Calculated properties

Crystal  Space group  Case  Functional  Remark  Result
elementary step MoO2(NH3)Br2* → MoO2(NH2)Br2* + H* on β-Mo2N(001) (Mo/N termination)  -  -  RPBE//rev-vdW-DF2  this method puts whole depositions too far uphill  reaction energy relative to isolated adsorbed species, without coadsorbate interactions 0.32 eV
one adsorbed ruthenium atom at a step with a triangular microfacet (B type) on the (111) surface of platinum  -  -  r2SCAN+rVV10  the slab's magnetism may be an artefact  ΔE(terrace → step foot) -1.024 eV
clean W(110) surface  -  reaction [C3H8N]* + Hf(NMe2)4 → NMe2* + [C3H8N]Hf(NMe2)3* (Hf(NMe2)4 = tetrakis(dimethylamido)hafnium) at a full inhibitor layer of trimethylamine (bound by NMe3 → C3H8N* + ½ H2; 3.4 per nm²), less one molecule per cell,, surface cell area 1.48 nm²  r2SCAN+rVV10  not checked against measurements  final-state energy with products adsorbed, relative to reactants at infinite separation 0.15 eV
amorphous Si3N4 with 4.3 NH2 and 4.3 NH per 100 Å² of surface  -  reaction CoCp(CO)2 → CoC7H5O2* (in which the surface's Si-N bond parts; CoCp(CO)2 = dicarbonyl(cyclopentadienyl)cobalt), cell footprint 1.16 nm², gas pressure set to 10 Pa  transition-state theory on HSE06-D3(BJ)//r2SCAN+rVV10  r2SCAN+rVV10 missed its lab check on sticking probabilities; its edge-sharing tetrahedra may be unusually reactive; one patch of a glass that a learned potential made; the slab has a lower form; with estimated vibrations  log k (base 10, k in s⁻¹) for the surface reaction from the adsorbed state at 250 °C -4.6
solution-phase equilibrium [Cu(C2H7NO)(H2O)4]²⁺ ⇌ [Cu(C2H7NO)(OH)(H2O)2]⁺ + H⁺ + H2O (solvent: water)  -  ligand, in any protonation state: ethanolamine  PBE0-D3(BJ)/SMD//B3LYP-D4 with no outer waters and a literature proton hydration energy  the same calculation in ωB97M-V/SMD missed its lab check; the method's mean absolute error on like measurements is 4.1 log units  pK_a at 25 °C 7.3
clean C54-TiSi2(001)  -  S atom (bonded to 2 H, and to Ti of the surface) of intact adsorbed H2S, adsorption density 0.64 nm⁻²  RPBE ΔSCF on r2SCAN+rVV10 geometries  not checked against measurements; the thin slab distorts; the surface is metastable, as it has a lower form; at best metastable, as a reacted form is lower  S 2p3/2 CLS relative to S coordinated to 2 H in an isolated H2S molecule, with the pre-adsorption surface work function added -2.31 eV
amorphous InGaZnO4 with 6.9 OH per nm²  -  reaction O-H* + WF6 → O-WF5* + HF (first ligand exchange), 1.16 nm² cell  r2SCAN+rVV10  one patch of a glass that a learned potential made; other bonds change too  d(W-O) of the new bond, product 1.78 angstrom
Si (silicon)  Fd-3m  Cu interstitial at the perfect screw dislocation, Burgers vector 1/2⟨110⟩, line along ⟨110⟩, core structure: glide set, reconstructed with a double period, one defect per 15.4 Å of line  DFT-r2SCAN  this method missed its lab check; the clean core has a lower form, which was corrected for  segregation energy to the dislocation for charge state +1, sign chosen so that positive means attraction 0.54 eV; segregation energy to the dislocation for charge state 0, sign chosen so that positive means attraction 0.77 eV
amorphous mixed oxide of indium, gallium and zinc in the atomic proportions 2:1:3  -  O atom (of a hydroxyl; neighbours Zn at 1.98 Å (which has 4 O), Zn at 2.00 Å (4 O), Zn at 2.09 Å (4 O); H at 1.022 Å; 1.02 Å from the defect) at interstitial H (charge +1; as a hydroxyl; nearest metals Zn at 2.3 Å, Zn at 2.3 Å, Zn at 2.7 Å, Zn at 2.7 Å and Ga at 2.8 Å)  LAK on r2SCAN geometries  such values missed their lab check; a learned potential made the glass  C_Q(¹⁷O) -3.10 MHz; asymmetry ηQ of the quadrupole coupling tensor 0.72
amorphous In-Ga mixed oxide with a molar In-to-Ga ratio of 2:1  -  O atom (bonded to 2 In and 1 Ga; 2.52 Å from the defect) at interstitial H (charge -1; as H on metal; nearest metals Ga at 1.8 Å, In at 1.8 Å, In at 2.9 Å, Ga at 3.0 Å and Ga at 3.3 Å)  DFT-r2SCAN  such values missed their lab check; a learned potential made the glass; usually not the lowest form at this charge  C_Q(¹⁷O) 4.85 MHz; asymmetry ηQ of the quadrupole coupling tensor 0.26
Ge–Si bond cleavage in GeH(GeH3)2-SiH3 (a cluster model of SiGe) by F⁻ in aqueous solution  -  microsolvated by 3 additional H2O, c(etchant) = 1 mol/L, direct path without an adduct  ωB97M-V/SMD//B3LYP-D4  this method missed its lab check; ωB97M-V's barriers for Ge and SiGe are far above those from measured etch rates  gas-phase electronic component of the free-energy barrier at 25 °C 60.1 kJ mol⁻¹; implicit-solvent correction to the activation free energy at 25 °C 67.7 kJ mol⁻¹; zero-point vibrational energy (ZPVE) contribution to the Gibbs energy of activation at 25 °C -9.0 kJ mol⁻¹; thermal enthalpy part of the Gibbs energy barrier at 25 °C 0.5 kJ mol⁻¹; -TΔS term in the Gibbs free energy barrier at 25 °C 55.1 kJ mol⁻¹
A7 phosphorus  R-3m  DFT-r2SCAN optimised crystal structure  LAK + Boltzmann transport with a constant mean free path  the same calculation in r2SCAN missed its lab check; without dispersion, so weakly bound layers or chains may lie too far apart; the mean Hall coefficient's sign depends on the scattering that is assumed  Hall carrier concentration nH at 295 K (from the magnitude of the mean RH) 0.395 ×10²² cm⁻³; Hall mobility at 295 K divided by the mean free path in nm 2.91 cm²/(V s)
GeNb3S6  P6_3/mcm  DFT-r2SCAN optimised crystal structure  HSE06 + Boltzmann transport with a constant mean free path  the same calculation in r2SCAN missed its lab check; so anisotropic that a polycrystal's value can lie far from the mean  Hall carrier concentration nH at 295 K (from the magnitude of the mean RH) 0.552 ×10²² cm⁻³; Hall mobility at 295 K divided by the mean free path in nm 3.21 cm²/(V s)
single gas-phase pair of neutral As and Hg atoms  -  lowest state identified, spin-unrestricted SCF  scalar-relativistic r2SCAN  -  2M_S at R = 1.5 Å 1; 2M_S at R = 1.6 Å 1; 2M_S at R = 1.8 Å 1; 2M_S at R = 2 Å 1; 2M_S at R = 2.2 Å 3; 2M_S at R = 2.4 Å 3
(010) β-Ga2O3 hydroxylated to 5.8 bridging and 5.8 terminal OH/nm²  -  surface Ga atom (bonded to 5 O; 1.9 Å below the surface's top heavy atom; one of 4 alike)  HSE06 ΔSCF on r2SCAN+rVV10 geometries  its lab check passed, but had no case like this; its calibration, in a metal, may not carry over  Ga 2p3/2 binding energy (referenced to the vacuum level, calibrated to one measured line) 1122.76 eV
oxygen vacancy (V_O) close to the interface between amorphous SiO2 and amorphous InGaZnO4 (model 2)  -  a-SiO2 side of interface 2, d = 1.8 Å  HISS  one site in one model; one charge is only metastable; the same calculation in HSE06 missed its lab check  +2/+1 CTL referenced to the VBM of amorphous InGaZnO4 3.95 eV
SiH4(ads) → SiH3(ads) + H(ads) on the Mo(321) surface  -  -  r2SCAN+rVV10//rev-vdW-DF2  the same calculation in rev-vdW-DF2 missed its lab check; the path may rise further; it probably has a faster way to split; only an estimate, as no saddle converged; a reactant or product has no intact minimum  transition-state energy referenced to the vapour-phase reactant -2.54 eV
amorphous mixed oxide of indium, gallium and zinc in the atomic proportions 2:1:1  -  In atom (bonded to 6 O; to 5 O without the defect; 3.85 Å from the defect) at interstitial H (charge -1; as H on metal; nearest metals Zn at 1.6 Å, In at 1.8 Å, In at 3.2 Å, In at 3.4 Å and Ga at 3.5 Å)  DFT-r2SCAN  not checked against measurements; a learned potential made the glass; usually not the lowest form at this charge; includes a lasting rearrangement of the glass; without the cell's charged background, about 0.2 eV higher per unit of positive charge; with the core hole its sign may differ  ΔEB(In 1s, initial state) with respect to the pristine-film In average -0.32 eV; In 1s binding energy shift in the initial-state approximation, relative to the same atom without the defect -0.20 eV
complex of one Cl2 molecule with a free-standing hexagonal BN monolayer whose pore (one missing six-atom ring) is lined by 6 H atoms, one per rim atom  -  -  r2SCAN+rVV10  r2SCAN+rVV10 missed its lab check on the few such cases measured; the molecule can also react with the sheet  physisorption energy (negative if bound) -0.310 eV
reaction Ni(cyclo[C(CHCH3)CHCHCHCH])(EtCp)* → Ni(EtCp)* + cyclo[C(CHCH3)CHCHCHCH]* on Al/Ni-terminated NiAl(110)  -  -  optB88-vdW//rev-vdW-DF2  this method puts whole depositions too far uphill  reaction energy relative to isolated adsorbed species, without coadsorbate interactions -1.16 eV
first intermediate in the aqueous cleavage of the Si-O bond of Si(NH2)3-OSiH3 (a cluster model of silicon oxynitride) by HF  -  3 further explicit waters, etchant at 1 mol/L, associative path; at this point: adduct  B3LYP-D4/C-PCM  -  Si–O distance to the leaving group 1.677 angstrom
single Sn atom on free-standing monolayer 1H-WS2 with a single W vacancy  -  -  r2SCAN+rVV10  this method missed its lab check  maximum binding energy over all sites, relative to the free atom (positive = bound) 5.00 eV; ETS − E_free atom for penetration through the sheet -2.84 eV; adsorption energy at the most stable site relative to bulk Sn, negative if more stable than the bulk -1.61 eV; energy of the penetration transition state referenced to bulk Sn 0.55 eV; ΔE_min (ref. adatom on pristine sheet) -3.98 eV; energy relative to an adatom on the pristine sheet at the transition state for passing through -1.83 eV
hcp Ru (10-12)[1-210] symmetrical tilt grain boundary containing P  -  boundary loaded with 1.46 solute atoms per nm²  DFT-r2SCAN  this method missed its lab check  ΔE_seg of the lowest-energy segregation site vs. the most stable bulk Ru site (negative = favourable) -1.50 eV
Mo/Pd(100) (single adatom)  -  -  transition-state theory on PBEsol  the same calculation in r2SCAN+rVV10 missed its lab check on barriers; the adatom is metastable, as it's lower once it enters or rearranges the surface; functionals disagree on its spin  single-path hopping rate in the most favorable direction at 25 °C 2.2e-19 s⁻¹; single-path hopping rate in the most favorable direction at 100 °C 4.4e-13 s⁻¹; single-path hopping rate in the most favorable direction at 250 °C 6.9e-06 s⁻¹; single-path hopping rate in the most favorable direction at 400 °C 0.067 s⁻¹